First-principles data

[r2SCAN ΔSCF] amorphous In-Zn-O with In:Zn = 1:3, O atom (neighbours Zn at 1.89 Å (which has 4 O), Zn at 1.93 Å (4 O), Zn at 1.95 Å (4 O), Zn at 1.96 Å (4 O)), pristine structure from quench run 4 (remark: not checked against measurements; a learned potential made the glass): oxygen 1s core-level binding energy minus its mean value in the film without defects = -0.01 eV
[ωB97X-D3(BJ)] gaseous SnF(NH2)2⁺, singlet, cation of: diamidofluorotin: zero-point energy correction = 1.444 eV, lowest normal-mode frequency (harmonic) = 126 cm⁻¹, maximum harmonic wavenumber ν̃_max = 3690 cm⁻¹
[rev-vdW-DF2] AlHI adsorbed on Mo(110) (remark: this method missed its lab check; an adsorbate has partly split; some starts fell apart, so it may be short-lived): formation energy from bulk Al and gaseous HI = -3.17 eV
[B3LYP-D4/C-PCM] transition state in the aqueous oxidation of the Si-H bond of SiH(SiH3)2-H (a cluster model of silicon) by H2O2 with H3O⁺, 3 further explicit waters, etchant at 1 mol/L, its parts already together, one-step oxidation; at this point: Si-O forms, H-O forms, Si-H breaks, O-O breaks and 2 H transfers: Si–H(leaving group) distance = 1.579 Å, imag. freq. (abs. value) = 802 cm⁻¹, r(Si–O, forming) = 2.901 Å, ∠(incoming group···central atom–leaving group) = 14 degrees
[DD-RSH-CAM] zinc-blende ZnS in F-43m, As on S's site (remark: this method missed its lab check): most positive stable charge state = 2 e, minimum stable charge state = -1 e
[r2SCAN+rVV10] RuO4 adsorbate on a clean TiO2(101) substrate (anatase phase), undissociated, 0.86 molecules/nm²: substrate deformation energy E_def,sub = 0.12 eV, energy cost of distorting the adsorbate from its free geometry to its adsorbed geometry = 0.02 eV, interaction energy of adsorbate and substrate frozen in their adsorbed geometries = -0.98 eV, E_c^nl contribution to E_ads = -0.31 eV, ΔE_ZPE on adsorption = 0.02 eV, top harmonic vibrational wavenumber of the adsorbate = 993 cm⁻¹
[DFT-PBEsol] C15 CaPt2, at the r2SCAN equilibrium geometry: ⟨v_F⟩ = 5.05 ×10⁵ m/s
[HSE06 on r2SCAN+rVV10 geometries] 5-layer stack of WSe2 in AbA CaC AcA BaB AbA stacking, stacking written from the bottom layer up, anion sites capitalized (remark: not checked against measurements): theoretical energy gap = 1.6 eV